Calculated properties

TiBr₂* on N/Ti-terminated TiN(100)
functional: rev-vdW-DF2
shortest interfacial Ti–N bond, adsorbate Ti to surface N: 1.89 Å
shortest Ti_ads–Ti_surf distance: 2.97 Å
shortest interfacial Br–Ti bond, adsorbate Br to surface Ti: 2.81 Å
internal Ti-Br bond length of the adsorbate: 2.44 Å